First-principles data

We ran PET-OMat-S (machine-learned potential) on Sn₃MgSSe₃ [R3m] and found that its cell volume per atom is 25.6 Å³ per atom.
Experimentally, ZnSe0.5Te0.5 (alloy, F-43m) has a band gap of 2.3 eV. We ran PBEsol on Zn2TeSe [Cm] and found that its calculated band-gap energy is 0.99 eV.
When InGaAsP [I2₁2₁2₁] is calculated with PET-OMAD-S (machine-learned potential), the mean κ_lat (T = 300 K) is 15.77 W/(m·K) and the average κ_L at room temperature (isotopically pure) is 15.84 W/(m·K).
When ZnGa₂SiAs₄ [I4̄2m] (+2% biaxial strain in the (100) plane) is calculated with HISS, the calculated band-gap energy is 1.85 eV.